| Compound | System | Method | Remark | Result |
|---|---|---|---|---|
| the reaction CH3C(CH)O* → CH3C(C)O* + H* on Mo(321) | - | harmonic transition-state theory on RPBE//rev-vdW-DF2 | - | log10 of the forward rate constant in s⁻¹ (200 °C) 9.5; log10 of the forward rate constant in s⁻¹ (300 °C) 10.1; log10 of the forward rate constant in s⁻¹ (400 °C) 10.5; log10 of the backward rate constant in s⁻¹ (300 °C, per site at unit coverages) 3.3 |
| reaction Ru(cymene)(chd)* + O* → Ru(cyclo[C(C(CH3)2)CHCHC(CH3)CHCH])(chd)* + OH* on Ru(10-11) | chd: 1,3-cyclohexadiene, cymene: p-cymene | harmonic transition-state theory on optB88-vdW//rev-vdW-DF2 | the same calculation in rev-vdW-DF2 missed its lab check on barriers | log10 of the forward rate constant in s⁻¹ (200 °C, per site at unit coverages) -1.8; log10 of the forward rate constant in s⁻¹ (300 °C, per site at unit coverages) 0.7; log10 of the forward rate constant in s⁻¹ (400 °C, per site at unit coverages) 2.5; log10 of the backward rate constant in s⁻¹ (300 °C, per site at unit coverages) -19.2 |